According to DFT (r2SCAN), Rh12TiV3 (Im-3m) has a ρ of 10.95 g/cm3, a ⟨dNN⟩ of 2.664 Å, a cell length a of 7.580 Å and an average Ti-site bond length (12 nearest neighbors) of 2.699 Å. According to hybrid DFT (HSE06), GeO6TaY (P-31m) has a ρ of 6.614 g/cm3, a ⟨dNN⟩ of 1.971 Å, a cell length a of 5.105 Å and a lattice parameter c of 9.754 Å. At the DFT (r2SCAN) level, PbSnW6 (Pm-3) shows a ρ of 17.40 g/cm3, a ⟨dNN⟩ of 2.630 Å, a cell length a of 5.147 Å and an average W-site bond length (14 nearest neighbors) of 2.991 Å. According to DFT (PBEsol), Ge4IrRu3 (R3) has a ρ of 11.42 g/cm3, a ⟨dNN⟩ of 2.446 Å, a cell length a of 6.855 Å, a lattice parameter c of 8.427 Å and an average Ir-site bond length (13 nearest neighbors) of 2.781 Å. At the DFT (r2SCAN) level, ordered GaP0.375Sb0.625 (P3m1) shows a ρ of 5.120 g/cm3, a ⟨dNN⟩ of 2.497 Å, a cell length a of 4.148 Å, a lattice parameter c of 27.41 Å and an average P-site bond length (4 nearest neighbors) of 2.465 Å. At the DFT (PBEsol) level, Ga3NPSb (P3m1) shows a ρ of 5.314 g/cm3, a ⟨dNN⟩ of 2.211 Å, a cell length a of 3.761 Å, a lattice parameter c of 9.589 Å and an average N-site bond length (4 nearest neighbors) of 2.149 Å. At the DFT (PBEsol) level, AuIr2LiO6 (R3) shows a ρ of 10.60 g/cm3, a ⟨dNN⟩ of 1.979 Å, a cell length a of 5.247 Å, a lattice parameter c of 13.48 Å and an average Au-site bond length (3 nearest neighbors) of 2.067 Å. At the DFT (r2SCAN) level, Si2Ge (P63/mmc) shows a ρ of 4.425 g/cm3, a ⟨dNN⟩ of 2.578 Å, a cell length a of 4.653 Å, a lattice parameter c of 5.156 Å and a mean first-shell distance at the Si site of 2.880 Å. At the DFT (r2SCAN) level, AgCu2Sn4 (R-3m) shows a ρ of 7.883 g/cm3, a ⟨dNN⟩ of 2.712 Å, a cell length a of 4.367 Å, a lattice parameter c of 27.16 Å and an average Ag-site bond length (8 nearest neighbors) of 2.857 Å. According to DFT (PBEsol), AuCuNa2Se2 (C2/m) has a ρ of 5.146 g/cm3, a ⟨dNN⟩ of 2.519 Å, a cell length a of 13.86 Å, a lattice parameter b of 4.270 Å, a lattice parameter c of 5.064 Å and a β (conventional cell) of 90.08 deg. At the DFT (r2SCAN) level, Ba2Cu3In9Sr (Fmm2) shows a ρ of 6.779 g/cm3, a ⟨dNN⟩ of 2.828 Å, a cell length a of 6.663 Å, a lattice parameter b of 19.93 Å, a lattice parameter c of 11.70 Å and an average Cu-site bond length (5 nearest neighbors) of 2.681 Å. As measured, N (Pa-3) has a density of 1.03 g/cm³ (cubic). According to r2SCAN+D3(BJ), N (Pa-3) has a ρ of 1.178 g/cm3 and a ⟨dNN⟩ of 1.106 Å. At the DFT (r2SCAN) level, InGaAsSb (P3m1) shows a ρ of 5.476 g/cm3, a ⟨dNN⟩ of 2.621 Å, a cell length a of 4.312 Å, a lattice parameter c of 7.177 Å and an average As-site bond length (4 nearest neighbors) of 2.604 Å. According to DFT (PBEsol), Cu3Nb2Ru (P63/mmc) has a ρ of 9.599 g/cm3, a ⟨dNN⟩ of 2.524 Å, a cell length a of 4.770 Å, a lattice parameter c of 8.385 Å and an average Cu-site bond length (12 nearest neighbors) of 2.663 Å. According to DFT (r2SCAN), CaNi2Pd2Al6 (Amm2) has a ρ of 5.133 g/cm3, a ⟨dNN⟩ of 2.527 Å, a cell length a of 3.934 Å, a lattice parameter b of 7.091 Å, a lattice parameter c of 12.35 Å and a mean first-shell distance at the Al site of 2.750 Å. According to DFT (PBEsol), Ca2LuP3Pd7 (I-4m2) has a ρ of 8.213 g/cm3, a ⟨dNN⟩ of 2.527 Å, a cell length a of 4.070 Å, a lattice parameter c of 26.68 Å and a mean first-shell distance at the Pd site of 2.595 Å. At the DFT (r2SCAN) level, CFe2Ga (P63/mmc) (remark: not the ground state) shows a ρ of 7.581 g/cm3, a ⟨dNN⟩ of 2.097 Å, a cell length a of 2.831 Å, a lattice parameter c of 12.21 Å and an average Fe-site bond length (3 nearest neighbors) of 1.928 Å. According to DFT (PBEsol), AgCr3S8 (C2/m) has a ρ of 3.656 g/cm3, a ⟨dNN⟩ of 2.126 Å, a cell length a of 9.848 Å, a lattice parameter b of 6.652 Å, a lattice parameter c of 7.216 Å and a β (conventional cell) of 90.46 deg. At the DFT (r2SCAN) level, Ti3TaZn2C2 (P3m1) shows a ρ of 7.192 g/cm3, a ⟨dNN⟩ of 2.296 Å, a cell length a of 3.066 Å, a lattice parameter c of 13.60 Å and an average Zn-site bond length (12 nearest neighbors) of 2.958 Å. According to DFT (r2SCAN), CoIrO6Pb (P-31m) (remark: doubtful: the cell may not be fully relaxed) has a ρ of 8.904 g/cm3, a ⟨dNN⟩ of 1.950 Å, a cell length a of 5.033 Å and a lattice parameter c of 9.424 Å. At the DFT (r2SCAN) level, Pb4SeTe4Zn (R3m) shows a ρ of 6.080 g/cm3, a ⟨dNN⟩ of 2.900 Å, a cell length a of 4.380 Å, a lattice parameter c of 73.17 Å and an average Pb-site bond length (4 nearest neighbors) of 3.149 Å. At the DFT (r2SCAN) level, AlC2SnZr6 (Fm-3m) shows a ρ of 6.367 g/cm3, a ⟨dNN⟩ of 2.457 Å, a cell length a of 9.078 Å and an average Zr-site bond length (2 nearest neighbors) of 2.269 Å. According to DFT (r2SCAN), MoV2N (P4/nmm) has a ρ of 7.571 g/cm3, a ⟨dNN⟩ of 2.185 Å, a cell length a of 2.991 Å, a lattice parameter c of 10.38 Å and an average Mo-site bond length (5 nearest neighbors) of 2.172 Å. At the DFT (PBEsol) level, Hf4Ni (Ibam) shows a ρ of 13.28 g/cm3, a ⟨dNN⟩ of 2.687 Å, a cell length a of 5.833 Å, a lattice parameter b of 13.08 Å, a lattice parameter c of 5.067 Å and an average Ni-site bond length (10 nearest neighbors) of 2.687 Å. According to hybrid DFT (HSE06), AsAt3P2Sr6 (C2/c) has a ρ of 4.905 g/cm3, a ⟨dNN⟩ of 3.182 Å, a cell length a of 7.935 Å, a lattice parameter b of 13.74 Å, a lattice parameter c of 16.27 Å and a β (conventional cell) of 99.36 deg. At the DFT (r2SCAN) level, Ag4Au4Pb (I4/mmm) shows a ρ of 14.16 g/cm3, a ⟨dNN⟩ of 2.875 Å, a cell length a of 9.025 Å, a lattice parameter c of 4.108 Å and an average Pb-site bond length (12 nearest neighbors) of 3.039 Å. According to DFT (PBEsol), KO2Tm (R-3m) has a ρ of 6.526 g/cm3, a ⟨dNN⟩ of 2.385 Å, a cell length a of 3.398 Å, a lattice parameter c of 18.33 Å and an average K-site bond length (6 nearest neighbors) of 2.749 Å. At the DFT (r2SCAN) level, Ag3BiSe4 (P-43m) shows a ρ of 6.233 g/cm3, a ⟨dNN⟩ of 2.625 Å, a cell length a of 6.092 Å and an average Bi-site bond length (4 nearest neighbors) of 2.722 Å. At the DFT (PBEsol) level, ClCuI (P-1) (P-1 atomic arrangement with 62% mixed pairs) shows a ρ of 4.599 g/cm3, a ⟨dNN⟩ of 2.363 Å, a cell length a of 6.450 Å, a lattice parameter b of 7.036 Å and a lattice parameter c of 8.110 Å. At the DFT (r2SCAN) level, AsCuNiO (P4/nmm) shows a ρ of 5.783 g/cm3, a ⟨dNN⟩ of 2.124 Å, a cell length a of 3.798 Å, a lattice parameter c of 8.489 Å and an average Ni-site bond length (8 nearest neighbors) of 2.495 Å. According to hybrid DFT (HSE06), In2Ga2PAs3 (Cc) (P1 order with 58% unlike pairs) has a ρ of 5.204 g/cm3, a ⟨dNN⟩ of 2.475 Å, a cell length a of 14.28 Å, a lattice parameter b of 8.274 Å, a lattice parameter c of 8.260 Å and a β (conventional cell) of 125.2 deg. According to r2SCAN+rVV10, O2PbZn (P4mm) has a ρ of 7.370 g/cm3, a ⟨dNN⟩ of 2.137 Å, a cell length a of 3.972 Å, a lattice parameter c of 13.05 Å and an average Pb-site bond length (4 nearest neighbors) of 2.322 Å.